First-principles data

| Compound | Space group | Case | Functional | Remark | Result |
|---|---|---|---|---|---|
| gaseous Sn(allyl)Cl3 | - | name: (allyl)trichlorotin | binary-encounter-Bethe (BEB) theory on Hartree-Fock orbitals with an ωB97M-V threshold | not checked against measurements | kiz (Maxwellian, Te = 2 eV) 3.3e-16 m³/s; kiz (Maxwellian, Te = 3 eV) 3.1e-15 m³/s; kiz (Maxwellian, Te = 5 eV) 2.3e-14 m³/s; kiz (Maxwellian, Te = 10 eV) 1.3e-13 m³/s |
| clean Ru(0001) surface | - | reaction HfCp(NMe2)3 → C11H22HfN3* + H* (by C-H scission; HfCp(NMe2)3 = (cyclopentadienyl)tris(dimethylamido)hafnium) at a full inhibitor layer of trimethylamine (bound by NMe3 → C3H8N* + ½ H2; 3.2 per nm²), slab cell with a surface area of 1.57 nm² | optB88-vdW//r2SCAN+rVV10 | not checked against measurements; the inhibitors move aside, over an unknown barrier | reaction energy from the separated reactants to the adsorbed products 0.03 eV |
| 4H-SiC with SiO₂ films on its polar faces | - | Si atom (bonded to 1 O at 1.69 Å, 1 H at 1.72 Å and 3 C at 1.90 to 1.91 Å; bonded to the added H; 0.8 Å into the 4H-SiC from the interface at the Si face (0001) of 4H-SiC) at interstitial H (charge -1; 2.5 Å into the 4H-SiC from the interface at the Si face (0001) of 4H-SiC) in a stack | HSE06 hybrid DFT | one small model of the interface | IAO-derived net atomic charge q(Si) in the ground state 1.22 e |
| isolated Au_ad on H:Si(100)-(2×1) (one Si–H bond per dimer atom) | - | - | r2SCAN+rVV10 | - | shortest adatom–Si bond length at the global-minimum site 2.36 Å; height above the topmost atom of the clean surface at the most stable adsorption site -0.05 Å; Bader charge q in the most favorable site -0.84 e; size of the adatom's Hirshfeld spin moment at its lowest-energy binding site 0.32 μB |
| Ruddlesden-Popper Sr₂TiO₄ with 1 Sr replaced by Ba per 4 formula units | - | stress-free P4mm structure, axes of the undistorted Ruddlesden-Popper cell, a ≤ b | r2SCAN+rVV10 | not checked against measurements; includes local shifts around the defects | site-averaged Ti polar displacement δa 0.000 Å; b component of the average Ti polar displacement 0.000 Å; average polar displacement of Ti along c 0.000 Å; ionic polarisation using formal charges 1.0 μC/cm2 |
| Rh(OAc)₂⁻ formation by gas-phase elimination of atomic H from RhH(OAc)₂⁻ | - | - | ωB97M-V//ωB97X-D3(BJ) | not checked against measurements | ΔE_diss(0 K) 2.44 eV |
| an adlayer of CO on Al-terminated Al3Ti(110) | - | 1.4 nm² cell | RPBE//rev-vdW-DF2 | not checked against measurements; the surface itself rearranges; at best metastable in rev-vdW-DF2; a forced packing, past saturation | adsorption energy per adsorbate averaged over the adlayer, 15.0 per square nanometre, negative if bound -0.04 eV |
| Pd2Al3 | P-3m1 | interstitial Cl | PBEsol + defect scattering theory | not checked against measurements; a host atom left its site as it relaxed | orientationally averaged specific residual resistivity (dilute limit) 31.9 μΩ cm per at.% |
| pristine α-Al₂O₃(0001) | - | surface Al atom (bonded to 3 O, and to C of the adsorbate; 0.4 Å above the adsorbate-free surface's top heavy atom) beside intact adsorbed ZnEt2, surface coverage 0.73 nm⁻² | r2SCAN+rVV10 | at best metastable, as a reacted form is lower | length of the shortest aluminum–oxygen bond 1.72 Å; d_max(Al–O) 1.77 Å; d(Al–C_ads) 2.13 Å |
| low-density amorphous structure of InGaZnO₄ at 4.75 grams per cubic centimetre | - | Zn atom (bonded to 4 O; 3.51 Å from the defect) at interstitial H (charge -1; as H on metal; nearest metals Ga at 1.6 Å, Ga at 3.3 Å, Zn at 3.5 Å, Zn at 3.5 Å and Ga at 3.6 Å) | HSE06 on r2SCAN geometries | such values missed their lab check; a learned potential made the glass; usually not the lowest form at this charge; includes a lasting rearrangement of the glass | ⁶⁷Zn quadrupole coupling constant (C_Q) 18.3 MHz |
| cyclo[C(CH₃)(NCH₃)N(CH₃)Si]* → SiC(CH₃)(NCH₃)₂* on Ir(111) | - | - | RPBE//rev-vdW-DF2 | only an estimate, as no saddle converged; further bonds break past the saddle; the top lies below the separated reactants or products | activation energy from the adsorbed reactant 1.44 eV |
| Si0.5Ge0.5(100)-(2×1), with one H on each dimer atom, then modified (H replaced by F: 4.9 per nm²) | - | recoil ejection of SiF3 from the surface, 4.057 eV center-of-mass recoil of SiF₃ along the outward normal, with its Si atom 0.89 Å below the highest atom and 1 Si-Ge bond to the substrate, cell area 1.22 nm², T = 0 K, one trajectory | r2SCAN molecular dynamics | - | SiF₃ displacement along the outward normal at t = 17.8 fs 0.52 Å; SiF₃ displacement along the outward normal at t = 37.3 fs 1.02 Å; SiF₃ displacement along the outward normal at t = 59.8 fs 1.50 Å; SiF₃ displacement along the outward normal at t = 91.3 fs 2.01 Å; SiF₃ displacement along the outward normal at t = 133.3 fs 2.50 Å |